Simulation summary

vanadium phosphide, (10-10)-oriented film, about 8 Å thick, with As for the outermost P
functional: DFT (PBE)
remark: doubtful
net magnetic moment: 0.24 μB/atom

MnFe2Co2(001) surface [Immm, no. 71], 12.3 Å film
functional: r2SCAN+rVV10
net magnetic moment: 2.42 μB/atom